First-principles data

We ran r2SCAN+rVV10 on the reaction Ru(tmm)(CO)3 → C7H5O3Ru* + H* (by C-H scission; Ru(tmm)(CO)3 = tricarbonyl(trimethylenemethane)ruthenium) at a full inhibitor layer of acetic acid (bound by AcOH → C2H3O2* + ½ H2; 7.4 per nm²), less one molecule per cell, on W(110) (clean surface) (simulation cell cross-section 1.48 nm²) and found that its reacting C-H distance at the transition state is 1.69 Å, its reacting H-W distance at the transition state is 2.22 Å and its reacting C-W distance at the transition state is 2.16 Å.

We ran r2SCAN+rVV10 on the reaction Hf(NMe2)4 → C8H23HfN4* + H* (by C-H scission; Hf(NMe2)4 = tetrakis(dimethylamido)hafnium) at a full inhibitor layer of acetic acid (bound by AcOH → C2H3O2* + ½ H2; 6.7 per nm²) on bare Cu(111) (1.48 nm² cell) (remark: the inhibitors move aside, over an unknown barrier) and found that its reacting C-H distance at the transition state is 1.49 Å, its reacting H-Cu distance at the transition state is 2.46 Å and its reacting C-Cu distance at the transition state is 2.97 Å.

When the reaction Ru(EtCp)2 → C14H17Ru* + H* (by C-H scission; Ru(EtCp)2 = bis(ethylcyclopentadienyl)ruthenium) at a full inhibitor layer of (dimethylamino)trimethylsilane (bound by SiMe3(NMe2) → SiC5H14N* + ½ H2; 1.9 per nm²) on Ru(0001) (clean surface) (simulation cell cross-section 1.57 nm²) is calculated with r2SCAN+rVV10 (remark: the inhibitors move aside, over an unknown barrier), the reacting C-H distance at the transition state is 1.51 Å, the reacting H-Ru distance at the transition state is 1.71 Å and the reacting C-Ru distance at the transition state is 2.16 Å.

We ran r2SCAN+rVV10 on the reaction Mo(PhEt)2 → C16H19Mo* + H* (by C-H scission; Mo(PhEt)2 = bis(ethylbenzene)molybdenum) at a full inhibitor layer of acetylacetone (enol) (bound by Hacac → C5H7O2* + ½ H2; 3.3 per nm²), less one molecule per cell, on Mo(110) (clean surface) (simulation cell cross-section 1.54 nm²) and found that its reacting C-H distance at the transition state is 1.45 Å, its reacting H-Mo distance at the transition state is 1.79 Å and its reacting C-Mo distance at the transition state is 2.62 Å.

When the reaction Mo(NMe2)4 → C8H23MoN4* + H* (by C-H scission, on the surface's metal atoms; Mo(NMe2)4 = tetrakis(dimethylamido)molybdenum) at a full inhibitor layer of bis(dimethylamino)dimethylsilane (bound by SiMe2(NMe2)2 → SiC4H12N* + C2H6N*; 1.1 per nm²) on bare TiN(100) (1.78 nm² cell) is calculated with r2SCAN+rVV10 (remark: its electronic state is in doubt), the reacting C-H distance at the transition state is 1.79 Å, the reacting H-Ti distance at the transition state is 1.83 Å and the reacting C-Ti distance at the transition state is 2.43 Å.